Simulation summary

Calculations on the La<sub>C</sub> defect in 3C-silicon carbide with G0W0 from r2SCAN + r2SCAN relaxation energies (remark: less sure for a partly filled d or f shell; a charge may not be stable; an unsure finite-size correction; not converged with the cell's size; not checked against measurements) yield a transition level above valence band (+5/+4) of -0.01 eV. Calculations on the (F<sub>O</sub> + F<sub>O</sub>) complex in cubic yttrium oxide (minimum-energy configuration at every charge state) with r2SCAN meta-GGA (remark: the pair may not be bound; its two charges lie on unlike sites or axes; not checked against measurements) yield a transition level above valence band (+2/0) of 3.93 eV, a pressure coefficient of the transition level's height above the valence band (+2/0) of 8 meV/GPa and a pressure coefficient of the transition level's depth below the conduction band (+2/0) of 19 meV/GPa. With HSE06 hybrid DFT, we obtain for interstitial C in monoclinic HfO2 [P21/c] (remark: a lower state may be missing; a charge may not be stable; the host's gap may be too narrow; this method missed its lab check) a transition level above valence band (+2/+1) of 3.56 eV, a transition level below conduction band (+2/+1) of 2.12 eV, a transition level above valence band (+1/0) of 3.68 eV and a transition level below conduction band (+1/0) of 2.00 eV. With dielectric-dependent range-separated hybrid r2SCAN, we obtain for 2V_Se (adjacent, on opposite sides of the layer) in free-standing monolayer 1T-ZrSe<sub>2</sub> (remark: a shallow level, mostly set by the cell's size; depends on the cell's size; the same atoms are lower as another defect; such values missed their lab check) a transition level above valence band (+1/0) of 1.31 eV, a transition level below conduction band (+1/0) of 0.51 eV and a transition level relative to the vacuum level (+1/0) of -5.18 eV. With r2SCAN+rVV10 with HSE06 band edges, we obtain for the S<sub>N</sub> defect in h-boron nitride [P6<sub>3</sub>/mmc, no. 194] (remark: the host's gap may be too narrow; this method missed its lab check) a transition level above valence band (+1/0) of 3.89 eV, a transition level below conduction band (+1/0) of 1.62 eV, a transition level above valence band (0/-1) of 4.40 eV and a transition level below conduction band (0/-1) of 1.11 eV. As measured, BN (cubic, F-43m) has a defect level below the conduction band of 0.32 eV (single crystal, for S, donor, activation energy). Calculations on interstitial Mo in GaAl7N8 [Cm] (an ordered alloy) with DD-RSH-CAM (remark: a lower state may be missing; less sure for a partly filled d or f shell; this method missed its lab check) yield a transition level above valence band (+3/+2) of 2.40 eV, a transition level below conduction band (+3/+2) of 3.59 eV, a transition level above valence band (+2/+1) of 3.25 eV, a transition level below conduction band (+2/+1) of 2.74 eV, a transition level above valence band (+1/0) of 4.42 eV and a transition level below conduction band (+1/0) of 1.56 eV. Calculations on interstitial O in amorphous In-Ga-Zn oxide (In:Ga:Zn = 2:3:1) (at a site where it rests at charge 0 as a peroxide ion, with O bonded to In at 2.10 Å, In at 2.13 Å, and O bonded to Ga at 1.91 Å, In at 2.33 Å) with HSE06 (relaxed in HSE06) (remark: a learned potential made the glass; not checked against measurements, and a related check on crystals missed; one site in one model) yield a transition level above valence band (0/-2) of 1.74 eV. Calculations on a single interstitial Ru atom in a-SiOCN:H with 11% H (mean of per-cell minimum-energy sites) with PBEsol on r2SCAN geometries (remark: not checked against measurements; the glass is a bond-switching model; this method may prefer other sites; an electronic state is unsure) yield a transition level above valence band (+2/+1) of 0.16 eV. Calculations on the S<sub>As</sub> defect in cubic indium arsenide [F-43m, no. 216] with DD-RSH-CAM + a hydrogenic model with r2SCAN's band mass (remark: spin-orbit coupling matters here, and is left out; this method missed its lab check) yield a transition level above valence band (+1/0) of 0.53 eV and a transition level below conduction band (+1/0) of 0.00 eV. Calculations on the Os<sub>Si</sub> defect in alpha-quartz silica [P3<sub>2</sub>21, no. 154] (total magnetic moment 2 μB for q = -2 and 3 μB for q = -3) with DD-r2SCAN (remark: an unsure charge correction) yield a transition level above valence band (-2/-3) of 8.75 eV and a transition level below conduction band (-2/-3) of 1.83 eV. Calculations on the As<sub>i</sub> defect in Ge<sub>4</sub>Se<sub>3</sub>S [P-1, no. 2] (chemically ordered alloy) with G0W0 from r2SCAN + r2SCAN+rVV10 relaxation energies (remark: a lower state may be missing; a charge may not be stable; not converged with the cell's size; not checked against measurements) yield a transition level above valence band (+3/+1) of 0.21 eV. With DD-r2SCAN, we obtain for the Ni<sub>Zn</sub> defect in cubic zinc selenide (total magnetic moment 2 μB for q = 0 and 1 μB for q = -1) a transition level above valence band (0/-1) of 2.17 eV and a transition level below conduction band (0/-1) of 0.64 eV. Experimentally, ZnSe (F-43m) has a defect level above the valence band of 1.85 eV (for Ni, single acceptor (0/-)) and a defect level above the valence band of 1.85 eV (for Ni, acceptor (-/0), substitutional on cation site). With dielectric-dependent range-separated hybrid r2SCAN, we obtain for substitutional S on the Zr site in freestanding 1T-ZrS<sub>2</sub> monolayer (remark: an unsure charge correction; such values missed their lab check) a transition level above valence band (+2/0) of 0.57 eV, a transition level below conduction band (+2/0) of 2.29 eV and a transition level relative to the vacuum level (+2/0) of -6.93 eV. With r2SCAN with HSE06 band edges, we obtain for the P<sub>i</sub> defect in ScAl<sub>7</sub>N<sub>8</sub> [Cm, no. 8] (chemically ordered alloy) (remark: a lower state may be missing; the guest may have taken a host atom's site; a charge may not be stable; the host's gap may be too narrow) a transition level above valence band (-1/-3) of 5.05 eV and a transition level below conduction band (-1/-3) of 0.29 eV. Calculations on the Si<sub>i</sub> defect in YAG (YAG) with r2SCAN with HSE06 band edges (remark: a lower state may be missing; an unsure finite-size correction; the host's gap may be too narrow) yield a transition level above valence band (+4/+2) of 3.70 eV and a transition level below conduction band (+4/+2) of 2.56 eV. Calculations on a vacancy of W in free-standing monolayer WSSe (Janus 2H) with dielectric-dependent range-separated hybrid r2SCAN (remark: such values missed their lab check) yield a transition level above valence band (-1/-2) of 2.48 eV, a transition level below conduction band (-1/-2) of 0.29 eV and a transition level relative to the vacuum level (-1/-2) of -3.64 eV.